First-principles data

optB86b-vdW run on K2ScSbTe2S2 in P2/m finished: conduction-band effective mass = 0.39 m_0
r2SCAN+D3(BJ) run on Ba2AsPS6 in R3 finished: conduction-band effective mass = 0.33 m_0
EV93 run on Sr2ZnO3 in Immm finished: conduction-band effective mass = 0.38 m_0
mTASK run on Y2VAsO8 in I-4m2 finished: conduction-band effective mass = 2.65 m_0
PBEsol run on Cd4Mg2Se3STe2 in C2 finished: conduction-band effective mass = 0.11 m_0
MS0 run on Na2AlF5 (sodium aluminum fluoride) in P4/mmm finished: conduction-band effective mass = 0.60 m_0
PBEsol run on Y2AlGaO4S2 in I4mm finished: conduction-band effective mass = 0.30 m_0
PBEsol run on BeHgS2 (beryllium mercury sulfide) in Cm finished: conduction-band effective mass = 0.19 m_0
r2SCAN+SOC run on ScAl4Sb5 in I-4 (remark: doubtful) finished: conduction-band effective mass = 0.66 m_0
r2SCAN+rVV10 run on GaAlB2N4 in R3m finished: conduction-band effective mass = 0.41 m_0
TPSS run on GeSi9 in R3m finished: conduction-band effective mass = 0.26 m_0
PBEsol run on SrGaScS4 (strontium gallium scandium sulfide) in P4/nbm finished: conduction-band effective mass = 0.30 m_0
PBEsol run on Pb4Cd2SeS3Te2 in Cm finished: conduction-band effective mass = 0.22 m_0
SCAN+rVV10 run on BaAgBiSe3 (barium silver bismuth selenide) in P21/m finished: conduction-band effective mass = 0.29 m_0
GFN1-xTB (tight binding) run on AlB4N5 in R3m finished: conduction-band effective mass = 2.46 m_0
r2SCAN run on PbGe3Si2N8 in R3m finished: conduction-band effective mass = 0.20 m_0
LDA run on CuAuS4Cl2 in C2 (remark: doubtful) finished: conduction-band effective mass = 0.69 m_0
r2SCAN+D3(BJ) run on NaPS2 in Cc finished: conduction-band effective mass = 0.88 m_0
LDA run on TlAuI2 (thallium gold iodide) in C2/m finished: conduction-band effective mass = 0.49 m_0
r2SCAN+D4+SOC run on Al2PAs in Pmn21 (remark: doubtful) finished: conduction-band effective mass = 0.32 m_0
rev-vdW-DF2 run on TiGeO4 in I-4m2, -2.4% biaxial strain in the (001) plane (remark: doubtful) finished: conduction-band effective mass = 1.06 m_0
PBEsol run on MgCdHgSe3 (magnesium cadmium mercury selenide) in P-4m2 finished: conduction-band effective mass = 0.06 m_0
r2SCAN run on RbCd4P2As in R-3m (remark: doubtful: the gap is so narrow that the bands may be inverted) finished: conduction-band effective mass = 0.04 m_0
rVV10 run on SiBiS3 in P-31m finished: conduction-band effective mass = 0.40 m_0